First-principles data

Crystal & Case & Method & Remark & Result \\
\hline
surface reaction HI* + O* → OH* + I* on the Ni/Si-terminated NiSi(111) surface & - & harmonic transition-state theory on optB88-vdW//rev-vdW-DF2 & the same calculation in rev-vdW-DF2 missed its lab check on barriers & lg(kf/s⁻¹) at 200 °C, site-normalised, unit coverages 11.1; lg(kf/s⁻¹) at 300 °C, site-normalised, unit coverages 11.2; lg(kf/s⁻¹) at 400 °C, site-normalised, unit coverages 11.3; log10 kb (s⁻¹ per site, unit coverages) at 300 °C 0.1 \\
Si0.5Ge0.5(100), with OH on each dimer's Si and H on its Ge, on alternate sides of the row & etch step (*Ge)(*GeH)(*Si)Si(OH) + HF(g) + H2O(g) → (*Ge)(*GeH)SiF(OH) + *SiH + H2O(g) (HF breaking the Si-Si back bond, with H2O as the proton's relay), at the Si that starts bonded to O at 1.66, Si at 2.36, Ge at 2.40 and Ge at 2.47 Å, whose 2.36 Å bond breaks, 1.22 nm² cell & HSE06-D3(BJ)//r²SCAN+rVV10 & its k-points omit Γ, so the gap may be too wide; one random arrangement of the alloy & calculated band gap of the thin slab before the reaction step, including surface states 1.89 eV; vacuum-aligned HOMO level of the starting slab -4.99 eV; pre-reaction lowest unoccupied energy level of the slab with respect to vacuum -3.10 eV \\